Simulation summary

formula, symmetry, case, functional, remark, result
"rearranged form of amorphous HfO2 with F, then modified (added HF: 1.7 per nm²)", -, "recoil ejection of HfF5 from the surface, kick along the outward normal to the group HfF5 as a whole with ligands that it shared with its neighbours, which has 1 Hf-O and 4 F-Hf bonds to the surface and whose Hf lies 1.84 Å below the highest atom, 1.19 nm² cell at 0 K", PBEsol on r²SCAN geometries, not checked against measurements; a learned potential made the glass, energy cost of removing a neutral HfF₅ group with both fragment and surface held rigid 13.46 eV
W(110) (clean surface), -, "Si atom (in ClSi; bonded to Cl, and to 4 W of the surface) of reacted SiCl2 (split into ClSi (on W) and Cl (on W)), areal coverage of 0.88 per square nanometer", PBEsol ΔSCF on r²SCAN+rVV10 geometries, not checked against measurements; other products may be lower, EB(Si 2p3/2) + Φ(adsorbate-free surface) − EB(Si 2p3/2 of Si bonded to 2 Cl in gas-phase SiCl₂) -4.84 eV
Si₃Ge (P-4m2) with a substitutional Mn concentration of 7.5×10²⁰/cm³ (2.08% of Si lattice sites), -, "ordered alloy, neutral dopants (periodic supercell), site neighbored by 2 Si and 2 Ge, pristine r2SCAN lattice, site symmetry mm2, spin-orbit coupling excluded", HSE06 on r²SCAN geometries, "not checked against measurements; another form is close in energy, and other methods may prefer it; its carriers are neither clearly free nor bound; the valence band edge is ill-defined", "energy of the lowest majority-spin VBM-derived level relative to the undoped VBM -0.581 eV; spectral weight w of the lowest-lying sublevel of the majority-spin valence-band edge 16 %; shift of the second-lowest majority-spin VBM-derived level upon doping -0.432 eV; spectral weight of the second-lowest VBM-derived level (majority spin) 23 %; majority-spin doping shift of the third-lowest VBM split level 0.477 eV; spectral weight of the third-lowest level into which the valence band edge splits, majority spin 32 %"
OsAl, Pm-3m, "Ag diffusion via vacancies, replacing osmium, with an osmium-site vacancy as its partner", r²SCAN, not checked against measurements; an upper bound; activation energies built on it missed their lab check, 3D migration barrier 3.10 eV; energy of the highest solute–vacancy exchange transition state above the lowest-energy solute–vacancy pair 1.84 eV
AlN, -, "Os_{Al} center, charge +3, spin 1, about C3v symmetry, nucleus: N with 1 Os at 1.86 Å and 3 Al at 2.00 to 2.03 Å, 1.86 Å from the atom with the most spin, mean of 3 alike", r²SCAN on HSE06 geometries, in a test radical the isotropic part was over 25% off the all-electron value, a_iso(¹⁴N) 3.27 MHz; ¹⁴N anisotropic hyperfine constant b (A∥ = a + 2b) -2.17 MHz
"hexagonal MoSi₂(10-11), Si termination, with O in a subsurface interstitial site", -, "oxygen overlayer of 5.6 atoms/nm² (4 per cell), most loosely bound atom at its most stable interstitial site within a depth of 2.15 Å, others left adsorbed", rev-vdW-DF2, this method missed its lab check on pure metals, energy with respect to surface-adsorbed O 1.87 eV
gas-phase reaction SiHI₂N(CH₃)₂ + HI → SiI₃N(CH₃)₂ + H₂, -, -, r²SCAN-D4//ωB97X-D3(BJ), -, ΔH of reaction at 298 K -63.1 kJ mol⁻¹
polar Pca2₁ Hf₀.₅Zr₀.₅O₂ with cation-site fractions of 6.25% Y and 6.25% Ta, -, "epitaxially strained to the (001) plane of the polar phase at 0% biaxial strain, in its own lowest-energy orientation, single Hf₁₄Zr₁₄Y₂Ta₂O₆₄ SQS", r²SCAN, not checked against measurements, energy relative to the polar orthorhombic Pca2_1 film 0.0 meV per formula unit
Ta_W substitutional defect at the (112) symmetric [1-10]-tilt grain boundary in C11b WSi₂, -, 0.82 nm² per solute atom, RPBE, not checked against measurements, "change in ideal work of separation per segregant atom, Rice-Wang thermodynamic model, segregant at its most favourable site on either fracture surface (negative if embrittling) 0.41 eV"
α-quartz SiO2, P3221, "As on Si's site next to Ga on Si's site, charge +1, spin 1/2, about C1 symmetry, nucleus: Ga with 4 O at 1.75 to 1.94 Å, part of the defect, 1.94 Å from the atom with the most spin", DD-PBE0 on HSE06 geometries, "HSE06, which gave the structure, may spread the hole too far", ∫(ρ↑ − ρ↓) dV over the atom's Voronoi cell -0.006 electrons
"fluorinated wurtzite ZnO(10-10), with 11.9 F per nm²", -, "ligand transfer F* + SiCl(CH3)3 → Cl* + SiF(CH3)3, which hands Cl to a top Zn atom (originally bonded to 4 F and 1 O), 1.34 nm² cell", HSE06-D3(BJ)//r²SCAN+rVV10, "r2SCAN+rVV10 missed its lab check on barriers; a more strongly bound state lies off this path; the surface is metastable, as it has a lower form", overall activation barrier including product desorption (maximum energy increase from any state to a subsequent one) 0.71 eV
diamond-cubic Ge, Fd-3m, "B on Ge's site next to Si on Ge's site, at the measured lattice, charge -1, C3v symmetry, atom: the defect's B, with 1 Si and 3 Ge as neighbours", r²SCAN, -, "Einstein wavenumber ν̃_E in the stiffest direction with the remaining atoms held fixed 542 cm⁻¹; ν̃_E (intermediate-stiffness axis, all other atoms fixed) 504 cm⁻¹; lowest principal Einstein frequency of the atom with the rest of the lattice held fixed 504 cm⁻¹"
TiF₃* → TiF₂* + F* on the Si/Ti-terminated C54-TiSi₂(131) surface (lattice parameters a < b < c), -, -, rev-vdW-DF2, -, "Ti-F bond length in the transition state (breaking bond) 3.78 angstrom; rigid-slab imaginary frequency at the first-order saddle point, given as a positive number 84 cm⁻¹; net QTAIM charge on the adsorbate in the transition state -0.52 e; ZPE(TS) − ZPE(reactant state) -0.01 eV"
ZrSiO4, I41/amd, "N on O's site next to P on Si's site, charge +1, Cs symmetry, atom: the defect's P, with 3 O and 1 N as neighbours", r²SCAN, -, single-atom spring constant k_max along the stiffest direction with all other atoms clamped 69.1 eV/Å²; second-largest eigenvalue of the single-atom Hessian (all other atoms frozen) 54.7 eV/Å²; self-force constant along the softest principal axis with the rest of the lattice frozen 49.6 eV/Å²
Ta(110) (clean surface), -, "C atom (in C2H5; bonded to 2 H and C, and to 3 Ta of the surface) of reacted ZnEt2 (split into C2H5Zn (on Ta) and C2H5 (on Ta)), areal coverage of 0.81 per square nanometer", r²SCAN on r²SCAN+rVV10 geometries, other products may be lower, ground-state Bader charge of C -0.60 e; atoms-in-molecules (AIM) charge on C with the core vacancy present and its charge counted -1.27 e; adsorbate Bader electron gain in the core-hole state (overstates charge transfer) 0.63
amorphous Ga-Zn oxide (Ga:Zn = 2:1), -, "O atom (bonded to 3 Ga; 3.17 Å from the defect) at interstitial H (charge -1; as a hydroxyl; nearest metals Ga at 2.4 Å, Zn at 2.4 Å, Zn at 2.5 Å, Ga at 3.0 Å and Ga at 3.4 Å)", r²SCAN, such values missed their lab check; a learned potential made the glass; metals trap two of the electrons; includes a lasting rearrangement of the glass, ¹⁷O C_Q 5.09 MHz; asymmetry ηQ of the quadrupole coupling tensor 0.58